Simulation summary

K2Cu3O2I (space group R-3m, rhombohedral) by DFT (r2SCAN) -> formation energy per atom -1.0 eV per atom
K3As4OBr2Cl4F7 (011) surface (space group P1, triclinic) by DFT (r2SCAN) -> surface energy γ 0.1 J/m2